Simulation summary

Au(100) + 17.8 F/nm² (adsorbed on the bare surface), lateral cell area of 1.34 nm²; r²SCAN+rVV10 (remark: a rebuilt layer, which a real surface needn't reach; from a provisional projection); initial mean ICOHP of intact Au–Au backbonds, surface Au later bonded to 1 added F -0.69 eV; final-state average ICOHP of the unbroken back bonds to Au of surface Au atoms having 1 added F neighbours -0.74 eV
interstitial O near the interface of Al2O3 on As-terminated In0.5Ga0.5As(001), 3.1 Å into the In0.5Ga0.5As from interface 1, the upper As-terminated (001) face of In0.5Ga0.5As against Al2O3, bonded to 1 As + 1 Ga at charge 0, bonded to 1 Al + 1 Ga at charge -2; HSE06 (remark: one site in one model); total spin magnetization in charge state 0 0.00 Bohr magnetons; shortest bond distance from the O atom, to a neighbouring As, charge state 0 1.762 Å; IAO-based partial atomic charge on O at total charge 0 -0.81 e
amorphous phase of In-Ga-Zn-O with 2:1:3 cation stoichiometry, Zn atom (bonded to 4 O; 3.65 Å from the defect) at an O vacancy holding one H (charge -1; as H on metal; the missing O was bonded to 2 In and 2 Zn; nearest metals In at 2.2 Å, In at 2.3 Å, Zn at 2.4 Å, Ga at 2.9 Å and Zn at 3.0 Å); LAK on r²SCAN geometries (remark: such values missed their lab check; a learned potential made the glass; it may ionize in a larger cell; metals trap two of the electrons, and in HSE06 such forms are almost never as stable as charge +1); ⁶⁷Zn quadrupole coupling constant (C_Q) 31.2 MHz
Ge, substitutional Cr dopant, neutral defect with 2 unpaired electrons, concentration 1 × 10²⁰ cm⁻³; PBEsol (partly with r²SCAN force constants) + T-matrix and Boltzmann transport (remark: the same calculation in r2SCAN missed its lab check; leaves out scattering by the defect's spin or reorientation; from a small supercell, whose images affect the defect strongly; the host's gap nearly or wholly closes in this functional; sensitive to a small gap between the defect's levels); reduction in lattice thermal conductivity at room temperature 40 %; additional thermal resistivity at room temperature 13 m K/kW
conversion of HF + SiF₃(Ge(SiH₃)₃) to SiF₄ + GeH(SiH₃)₃ in water, undissociated solutes at 1 mol L⁻¹ in pure water, no explicit solvent molecules; LC-ωPBE-D3(BJ)/SMD//B3LYP-D4 (remark: checked against only a few measurements; the continuum hydrates HF too weakly); Gibbs free energy of reaction at 25 °C -92.3 kJ mol⁻¹
vacuum-separated Hf₀.₅Zr₀.₅O₂ (011) slab containing 8 cation planes and constructed from the antipolar orthorhombic structure (space group Pbca), indices based on a 10.0 × 5.2 × 5.1 Å unit cell, layered Hf/Zr ordering, 6 adsorbed H₂O per face, 73 Å² surface cell; one-shot HSE06 on r²SCAN+rVV10 orbitals and geometries (remark: not checked against measurements; some molecules are loosely bound and turn easily; sensitive to the arrangement of H; the k-mesh can miss a band edge); ionisation energy I measured to the upper of the slab's two vacuum levels 6.86 eV; ionisation energy on the lower-vacuum-level side 6.74 eV; electron affinity of the surface with the higher vacuum level 1.20 eV; electron affinity (E_vac − EC), lower-E_vac surface 1.08 eV; theoretical band gap Eg (counting any surface states) 5.66 eV
α-Al₂O₃ (space group R-3c), Mn substituting for Al, q = 0, S = 2, approximate C1 symmetry; r²SCAN on HSE06 geometries; spin population summed over all Al atoms 0.03 electrons; spin population summed over all Mn atoms 3.68 electrons; spin population summed over all O atoms 0.29 electrons
reaction OH* → H* + O* on Al/Cu-terminated η2-CuAl(001) (axes b < c < a); r²SCAN+rVV10//rev-vdW-DF2 (remark: the same calculation in rev-vdW-DF2 missed its lab check); reaction barrier measured from the adsorbed reactant 1.04 eV
β-Si₃N₄(0001) with surface densities of 6.0 nm⁻² for NH₂ and 6.0 nm⁻² for NH, band of the Si-Cl stretch of Cl bonded to Si (one mode per cell) at the reacting site after the step N-H* + SiMe3Cl → N-SiMe2Cl* + CH4, lateral cell size 1.5 nm²; PBEsol (remark: the product may have lower forms); average length of the stretching bonds 2.113 Å
bare SrO-terminated tetragonal SrTiO₃(001) after adsorption of 7.4 HBr per nm², lateral cell area of 1.21 nm²; r²SCAN+rVV10 (remark: a rebuilt layer, which a real surface needn't reach); valence-band maximum (VBM) of the upper half-slab on the absolute vacuum scale -7.29 eV; conduction band minimum of the slab's upper half relative to vacuum -4.98 eV
individual Nb atom on the (211) surface of W; transition-state theory on PBEsol (remark: the same calculation in r2SCAN+rVV10 missed its lab check on barriers; the prefactor is assumed, and may be tenfold off); rate per path of the adatom exchange mechanism with a surface-layer atom at 25 °C 8.2e-22 s⁻¹; rate per path of the adatom exchange mechanism with a surface-layer atom at 100 °C 4.5e-15 s⁻¹; rate per path of the adatom exchange mechanism with a surface-layer atom at 250 °C 2.1e-07 s⁻¹; rate per path of the adatom exchange mechanism with a surface-layer atom at 400 °C 0.0038 s⁻¹
Mo (space group Im-3m), cleavage fracture on a (100) plane decorated with Ru_Mo substitutional defects, 1 Ru per 4 primitive in-plane unit cells (planar density 2.52 × 10¹⁴ cm⁻²), electrically neutral cell, fracture plane between layers initially 1.58 Å apart; r2SCAN (remark: r2SCAN probably overstates the clean faces' magnetism); energy per unit area to pull the two halves far apart without relaxation 7.099 J m-2
clean Cu₂O(111) surface, C atom (bonded to O and 2 C; one of 2 alike) of intact adsorbed acetylacetone (enol), adsorption density 0.81 nm⁻²; r²SCAN ΔSCF on r²SCAN+rVV10 geometries (remark: not checked against measurements; another termination may be more stable; the surface is metastable, as it has a lower form; includes a rearrangement of the slab); initial-state part of the C 1s shift (relative to C bonded to O and 2 C in gaseous Hacac, C-O 1.25 Å, C-C 1.43 to 1.50 Å) 1.49 eV
Ta in place of Hf at the 180° domain wall on (100) in polar orthorhombic (Pca21) HfO2, with the tetragonal pattern reversed and the polar layers in register, charge +1, defect at (0, 0, 0) of the non-polar parent's cell, one defect per 51 Å² of wall; PBEsol on r²SCAN+rVV10 geometries (remark: not checked against measurements; uncorrected for its images' field, which can attract the wall); domain-wall binding energy of the defect (positive = bound) 0.075 eV; defect energy offset between the two domains, magnitude 0.002 eV
ZnO (P63mc) with Sc on 1.39% of the Zn sites (5.9×10²⁰ cm⁻³), periodic array of neutral dopants, at the undoped r2SCAN lattice, no spin-orbit coupling; r2SCAN (remark: not checked against measurements); Ω_cell × rms electron–dopant matrix element Mkk′ for k and k′ 0.40 Å⁻¹ apart at 0.54 eV from the band edge 17 eV Å³
alpha-quartz GeO₂ (space group P3₁21), interstitial Br diffusion, path: the lowest for long-range travel along one line, charge +1; r2SCAN (remark: not checked against measurements); migration energy 0.98 eV; activation volume for migration (positive when the barrier increases with pressure) 7.9 Å³; strain derivative of the migration barrier for biaxial strain in the (001) plane (tensile positive) -38 meV/%; smallest signed change in migration barrier per unit tensile strain over all orientations, uniaxial stress along [100] -56 meV/%; maximum strain derivative of the migration barrier over orientations, uniaxial stress along [100] (tensile strain positive) 18 meV/%